DFT results

HSE06 (relaxed in HSE06) gives Cl on O's site in amorphous InGaZnO4 of low density (5.24 g/cm³) (at an O site originally bonded to Ga at 1.81 Å, Ga at 1.86 Å, Zn at 2.00 Å) (remark: a learned potential made the glass; not checked against measurements; one site in one model) a reaction energy of filling the O vacancy (negative if favourable) (from ½Cl2, charge 0 when empty and +1 when filled, Fermi level at the conduction band minimum) of -1.69 eV and a reaction energy of filling the O vacancy (negative if favourable) (from ½Cl2, charge +2 when empty and +1 when filled, Fermi level at the conduction band minimum) of -2.99 eV.